Calculated properties

Calculations on an In atom (bonded to 5 O; to 4 O without the defect; 3.15 Å from the defect) at an O vacancy (charge +2; the missing O was bonded to 2 In and 2 Zn; nearest metals Zn at 2.3 Å, Zn at 3.1 Å, In at 3.1 Å and In at 3.2 Å) in a-InGaZnO₄ at a low density of 5.24 g/cm³ with r2SCAN (remark: such values missed their lab check, which had only other elements; a learned potential made the glass) yield a quadrupole coupling C_Q of ¹¹⁵In of 244 MHz and a field-gradient asymmetry η of 0.58.